Compound; Symmetry; System; Theory; Remark; Log10 of the permeability in atoms/(m s) (100 °C); Log10 of the permeability in atoms/(m s) (400 °C); Log10 of the permeability in atoms/(m s) (800 °C)
copper; Fm-3m, No. 225; migration of the argon interstitial, at rest Ar takes a site of Cu and pushes that atom out, under 1 bar of Ar, as if the solution stayed dilute and no compound formed; RPBE + harmonic transition-state theory on rescaled r²SCAN geometries and vibrations; "not checked against measurements; the small cell strains the interstitial, raising its energy; the small cell strains the saddle, raising its energy; reaching this path from the most stable site may cost more"; -105.7; -51.4; -26.1
ruthenium aluminide; Pm-3m, No. 221; migration of the phosphorus interstitial, p(P2) = 1 bar, dilute-solution approximation, compound formation neglected; r²SCAN+rVV10 + harmonic transition-state theory on rescaled r²SCAN geometries and vibrations; not checked against measurements; -11.0; 1.7; 7.6
platinum dialuminide; Fm-3m, No. 225; migration of the nitrogen interstitial, NH3 and H2 partial pressures of 1 bar each, dilute-solution approximation, compound formation neglected; PBEsol + harmonic transition-state theory on rescaled r²SCAN geometries and vibrations; "not checked against measurements; a lower, broken-up form of the interstitial isn't counted"; -9.7; 5.4; 12.6
W; Im-3m; Cl migration by the interstitial mechanism, under 1 bar of Cl2, as if the solution stayed dilute and no compound formed; PBEsol + harmonic transition-state theory on rescaled r²SCAN geometries and vibrations; not checked against measurements; -90.7; -42.6; -20.3
TiAlN2; I41/amd, No. 141; migration of the oxygen interstitial, at rest O takes a site of N and pushes that atom out, in the fastest direction, within the (001) plane, under 1 bar of O2, as if the solution stayed dilute and no compound formed; r²SCAN + harmonic transition-state theory; not checked against measurements; -21.9; -4.5; 3.7
Ti; P63/mmc; C migration by the interstitial mechanism, in the fastest direction, within the (001) plane, under 1 bar each of CH4 and H2, as if the solution stayed dilute and no compound formed; r²SCAN+rVV10 + harmonic transition-state theory on rescaled r²SCAN geometries and vibrations; "the same calculation in r2SCAN missed its lab check on diffusivities; beyond the dilute limit, so only a formal value"; 16.3; 21.5; 24.2
CuAl2; I4/mcm; S migration by the interstitial mechanism, in the fastest direction, along [001], under 1 bar of S2, as if the solution stayed dilute and no compound formed; r²SCAN + harmonic transition-state theory; not checked against measurements; 2.9; 9.4; 12.5
niobium; Im-3m, No. 229; migration of the carbon interstitial, CH4 and H2 partial pressures of 1 bar each, dilute-solution approximation, compound formation neglected; r²SCAN + harmonic transition-state theory; "this method missed its lab check on diffusivities; beyond the dilute limit, so only a formal value"; 11.3; 18.7; 22.3
titanium aluminide; P4/mmm, No. 123; migration of the oxygen interstitial, fastest diffusion direction, nearly isotropic, p(O2) = 1 bar, assuming a dilute solution and no compound formation; r²SCAN + harmonic transition-state theory; "not checked against measurements; run without spin, though r2SCAN would give the crystal moments; a lower path may have been missed; reaching this path from the most stable site may cost more; beyond the dilute limit, so only a formal value"; 49.4; 35.5; 29.1
tantalum nitride; P-62m, No. 189; migration of the fluorine interstitial, fluorine substitutes for and ejects a lattice nitrogen atom during migration, along [001], where diffusion is fastest, exposed to F2 gas at 1 bar, hypothetical dilute solid solution with no compound formed; r²SCAN + harmonic transition-state theory; "not checked against measurements; a lower path may have been missed; beyond the dilute limit, so only a formal value"; -28.1; -7.5; 2.0
trinickel aluminide; Pm-3m, No. 221; migration of the boron interstitial, B2H6 and H2 partial pressures of 1 bar each, dilute-solution approximation, compound formation neglected; r²SCAN+rVV10 + harmonic transition-state theory on rescaled r²SCAN geometries and vibrations; "not checked against measurements; run without spin, though r2SCAN would give the crystal moments; beyond the dilute limit, so only a formal value"; 7.2; 16.5; 20.9
titanium monosilicide; Pnma, No. 62; migration of the nitrogen interstitial, ∥ [010] (fastest axis), P_NH3 = P_H2 = 1 bar, dilute behavior assumed, formation of compound phases excluded; PBEsol + harmonic transition-state theory on rescaled r²SCAN geometries and vibrations; not checked against measurements; -7.6; 6.3; 13.0
cobalt; Fm-3m, No. 225; migration of the oxygen interstitial, ferromagnetic state, at 1 bar H2O and 1 bar H2, dilute-solution approximation, ignoring compound formation; r²SCAN + harmonic transition-state theory on rescaled RPBE geometries and vibrations; "the same calculation in RPBE missed its lab check on diffusivities; this functional tends to overestimate metals' moments"; -23.8; -4.0; 5.3
titanium trialuminide; I4/mmm, No. 139; migration of the nitrogen interstitial, fast-diffusion direction, which lies in the (001) plane, NH3/H2 atmosphere at 1 bar per gas, dilute-limit model excluding compound formation; r²SCAN + harmonic transition-state theory; "not checked against measurements; beyond the dilute limit, so only a formal value"; 7.4; 14.7; 18.3
scandium trialuminide; Pm-3m, No. 221; migration of the hydrogen interstitial, tunneling neglected, 1 bar H2, assuming a dilute solution and no compound formation; RPBE + harmonic transition-state theory on rescaled r²SCAN geometries and vibrations; not checked against measurements; 6.2; 12.0; 14.7
ruthenium; P63/mmc, No. 194; migration of the phosphorus interstitial, ∥ [001] (fastest axis), P_PH3 = P_H2 = 1 bar, dilute behavior assumed, formation of compound phases excluded; PBEsol + harmonic transition-state theory on rescaled r²SCAN geometries and vibrations; "not checked against measurements; the small cell strains the interstitial, raising its energy; the small cell strains the saddle, raising its energy"; -35.6; -9.6; 2.6